According to B3LYP-D4/C-PCM, the aqueous cleavage of the Si-As bond of SiH2(OH)-AsH2 (a cluster model of arsenic-doped silicon) by OH⁻ (associative pathway, 3 additional explicit waters, etchant concentration 1 mol/L) (remark: this method missed its lab check) has an increase in Gibbs energy at 25 °C across the pair of points setting the barrier in ωB97M-V of 61.0 kJ mol⁻¹.
At the r2SCAN-D4//ωB97X-D3(BJ) level, gaseous MoF4Cl⁻ (triplet, anion of: chlorotetrafluoromolybdenum) (remark: the singlet is spin-contaminated, so the true gap is probably about twice this) shows an electronic energy of the singlet state with respect to the triplet state of 0.43 eV.